First-principles data

compound & symmetry & system & functional & remark & result \\
\hline
Ag3O8PdSc3 & No. 12 & - & r2SCAN & - & vibrational free energy at 50 K 60 meV per atom; vibrational free energy at 100 K 58 meV per atom; vibrational free energy at 200 K 46 meV per atom; vibrational free energy at 298 K 27 meV per atom; vibrational free energy at 600 K -69 meV per atom; vibrational free energy at 1000 K -252 meV per atom \\
Mg2BN2Br & C2/c & - & r2SCAN & - & single-axis rms displacement u_rms (Mg, 0 K) 0.058 Å; single-axis rms displacement u_rms (B, 0 K) 0.059 Å; single-axis rms displacement u_rms (N, 0 K) 0.057 Å; single-axis rms displacement u_rms (Br, 0 K) 0.050 Å \\
rubidium hexafluorotitanate (Rb2TiF6) & No. 186 & - & r2SCAN & - & position of the strongest Raman peak 597 cm^-1; area % of the strongest Raman peak 40; scattering efficiency of the strongest Raman-active phonon 46 ×10⁻⁹ per cm per sr; total Raman scattering efficiency 110 ×10⁻⁹ per cm per sr; Tr(ε∞)/3 2.20 \\
Al4BaO12Sb2 & No. 87 & T = 300 K & r2SCAN & - & frequency at 50% cumulative lattice thermal conductivity 71 cm^-1; frequency at 90% cumulative lattice thermal conductivity 247 cm^-1 \\
O29Ta12 & No. 12 & - & r2SCAN & - & density of states at the Fermi energy including spin-orbit interaction 0.21 per eV per atom; cohesive energy per atom with spin-orbit coupling (SOC) 7.25 eV atom⁻¹ \\
CeHf3O8 & No. 2 & - & r2SCAN & - & constant-volume specific heat capacity at 298 K 0.290 J/g·K \\
BaCoO8V2 & No. 147 & - & r2SCAN+U & - & single-axis rms displacement u_rms (Ba, 298 K) 0.104 Å; single-axis rms displacement u_rms (Co, 298 K) 0.071 Å; single-axis rms displacement u_rms (V, 298 K) 0.076 Å; single-axis rms displacement u_rms (O, 298 K) 0.101 Å \\
Mg4MnTe5 & I-4 & - & r2SCAN+rVV10 and HSE06 & - & high-frequency dielectric constant 5.15; lattice contribution to the static dielectric constant 2.20; refr. index 2.27; birefringence Δn 0.000; reflectance R (hν < Eg) 0.151; electronic polarizability 45.7 Å³ per formula unit \\
TaNbO5 & Cc & holes & r2SCAN + spin-orbit coupling & - & Seebeck coefficient at 900 K and a carrier concentration of 1e+18 cm⁻³ 822 μV K⁻¹; Seebeck coefficient at 900 K and a carrier concentration of 1e+19 cm⁻³ 624 μV K⁻¹; Seebeck coefficient at 900 K and a carrier concentration of 1e+20 cm⁻³ 426 μV K⁻¹; Seebeck coefficient at 900 K and a carrier concentration of 1e+21 cm⁻³ 233 μV K⁻¹ \\
MAX-phase GaNTi2 & - & - & r2SCAN & - & orientation-averaged linear CTE (1000 K) 9.8 ×10⁻⁶ K⁻¹; orientation-averaged linear CTE (1300 K) 10.0 ×10⁻⁶ K⁻¹ \\
AsLaO3 & No. 11 & electrons as charge carriers & HSE06 + spin-orbit coupling & - & Seebeck coefficient at 900 K and a carrier concentration of 1e+18 cm⁻³ -702 μV K⁻¹; Seebeck coefficient at 900 K and a carrier concentration of 1e+19 cm⁻³ -504 μV K⁻¹; Seebeck coefficient at 900 K and a carrier concentration of 1e+20 cm⁻³ -308 μV K⁻¹; Seebeck coefficient at 900 K and a carrier concentration of 1e+21 cm⁻³ -131 μV K⁻¹ \\
PSbSnZn & No. 9 & - & r2SCAN + spin-orbit coupling & The undoped crystal's own electrons and holes change the coefficient by 10 μV/K or more up to 10¹⁸ per cm³ at 600 K and up to 10¹⁹ at 900 K, and the second set's often at heavier doping and lower temperature too. Those values hang on the gap, and on giving electrons and holes the same relaxation time. r2SCAN usually makes a gap too narrow. HSE06 gives these bands a gap of 0.91 eV & relaxation-time-normalized conductivity at room temperature (undoped, third-highest principal value) 1.4e-05 ×10¹⁸ per Ω m s; relaxation-time-normalized conductivity at 600 K (undoped, third-highest principal value) 0.0084 ×10¹⁸ per Ω m s; relaxation-time-normalized conductivity at 900 K (undoped, third-highest principal value) 0.12 ×10¹⁸ per Ω m s \\